Formula & Space group & System & Functional & Remark & Result & measured \\
\hline
HfV2S2Se3Te & Cm & - & r2SCAN+D3(BJ) & - & density 6.036 g/cm³; mean distance to the nearest neighbour 2.481 Å; lattice constant a 17.91 Å; lattice constant b 3.433 Å; lattice constant c 6.648 Å; β of the conventional cell 107.4 ° & - \\
FrLaS2 & P63/mmc & - & r2SCAN & - & lowest optical phonon at the zone centre (negative if imaginary) 33.93 cm⁻¹; mean electronic relative permittivity 4.539; long-wavelength refractive index (mean over directions) 2.131; birefringence (extraordinary less ordinary index) -0.118 & - \\
Ba2SSe & P4/mmm & on the lattice of Sr2SSe & OFR2 & - & calculated band gap 1.74 eV & - \\
Cd2MnSe3 & P63mc & - & HSE06 & not the ground state & volume 28.1 Å³ per atom & - \\
B2 PdCu & Pm-3m & - & SOGGA & - & density of states within about 0.4 eV of the Fermi level 1.173 states/eV per atom & - \\
AuAg3 & I4/mmm & - & r2SCAN & - & volume 17.3 Å³ per atom & - \\
CdZn6O7 & R3m & - & PBEsol & - & bulk modulus 136 GPa & - \\
TaGeSi & I4mm & - & PBEsol & - & resistivity from phonons at 300 K (in the basal plane) 9.040 μΩ cm; resistivity from phonons at 300 K (along c) 12.40 μΩ cm; electron-phonon coupling constant λ 0.272; electrons' mean free path at 300 K 13.83 nm & TaGeSi (P6222): resistivity = 60 μΩ cm (298 K) \\
SrMn2Cl6 & P-31m & - & r2SCAN & - & lowest optical phonon at the zone centre (negative if imaginary) 61.38 cm⁻¹ & - \\
Zn4SSeTe2 & R3m & - & PBEsol & - & mean electron effective mass 0.09 electron masses & - \\
Sr2YScAg2Se6 & Cm & - & PBEsol & - & bulk modulus 57 GPa & - \\
Hg2Pb2SSeTe2 & Cmm2 & - & PBEsol & - & formation energy -0.14 eV per atom & - \\